- ordered W0.375Mo0.625N (P3m1, No. 156), 4 GPa: GGA-PBE calculated band gap 0.0 eV